KCN [R3m, rhombohedral], compare: mixture
functional: RPBE against the same mixture
energy above the competing-phase mixture (RPBE): 93 meV/atom